First-principles data

Formula & Symmetry & Functional & Result \\
\hline
KAgRhF6 (potassium silver rhodium fluoride) & P312, #149 & DFT (r2SCAN) & formation energy -1.97 eV/atom \\
M-diniobium pentoxide & - & DFT (r2SCAN) & hole mass (along c) 4.4 m_e \\
C14H9ClN2O2S & P-1, #2 & r2SCAN+rVV10 & volume 10.4 Å³/atom \\
Sr4Ga3Sn & Pmm2 & DFT (r2SCAN) & field gradient Vzz (Sn) -7.77 ×10²¹ V/m²; field gradient's asymmetry (Sn) 0.69 \\